DFT results

Crystal	Symmetry	System	Functional	Result
Sc2RhGa8	Cmmm, no. 65	substitutional Y on the Sc site (Y_Sc), 1 out of 6	r2SCAN	energy of substitution -0.08 eV
GdPd2Si(100) surface	Pnma, no. 62	11.0 Å thick film	HISS	density of electronic states g(E) within roughly 0.2 eV on either side of the Fermi level 0.403 states/eV per atom; spin polarization ratio near the Fermi energy -7.41 %; largest local magnetic moment (spin contribution) 7.146 μ_B
LaScGa2(110) surface	Fm-3m, no. 225	7.5 Å thick film	PET-OMat-S (machine-learned potential)	E_surf 0.91 J/m2
Mg4Ag3	I4/mmm	-	r2SCAN	density of electronic states g(E) within roughly 0.2 eV on either side of the Fermi level 0.258 states/eV per atom